Simulation summary

MnPd2Ag in I4/mmm | r2SCAN meta-GGA | plasma frequency 5.26 eV | rms Fermi velocity 7.28 ×10⁵ m/s | resistivity times mean free path 13.4 ×10⁻¹⁶ Ω m² | lowest plasma frequency 5.22 eV | highest plasma frequency 5.35 eV | resistivity times mean free path along best axis 12.4 ×10⁻¹⁶ Ω m²